## Y4MnFe7O20 (P2)
r2SCAN+U results
volume: 11 Å³/atom

## orthorhombic RhPt$_{5}$Cu$_{2}$Al$_{2}$ (Amm2)
DFT-r2SCAN results
volume: 14 Å³/atom

## tetragonal Pb$_{15}$GdPS$_{15}$ (I4mm)
HSEsol results
volume: 26 Å³/atom

## orthorhombic LiGaAlSbO$_{6}$ (Pna2$_{1}$)
r2SCAN+rVV10 results
volume: 10 Å³/atom

## orthorhombic La$_{4}$Ni$_{3}$Au (Pmm2)
DFT-r2SCAN results
volume: 24 Å³/atom

## NaNbTe2 (P-6m2, No. 187)
r2SCAN+rVV10 results
volume: 25 Å³/atom

## monoclinic PbTi$_{7}$Si$_{16}$O$_{48}$ (P2)
r2SCANh results
volume: 12 Å³/atom

## triclinic Co$_{9}$Ga$_{8}$Sb$_{2}$ (P$\bar{1}$)
DFT-r2SCAN results
volume: 13 Å³/atom

## Zr5TlB8Bi (P3m1)
r2SCAN+rVV10 results
volume: 13 Å³/atom

## tetragonal Al$_{2}$SnTe (I$\bar{4}$2d)
HSEsol results
volume: 30 Å³/atom

## V3Te2 (I4/mmm)
r2SCAN+rVV10 results
volume: 20 Å³/atom

## tetragonal Ti$_{2}$Fe$_{3}$Co$_{8}$Si$_{3}$ (P4/mmm)
DFT-r2SCAN results
volume: 11 Å³/atom